Simulation summary

compound & space group & system & method & remark & spin polarization near the Fermi level [%] \\
\hline
CoTe & P63/mmc & on the lattice of RhTe & GGA-PBEsol & doubtful & -34.27 \\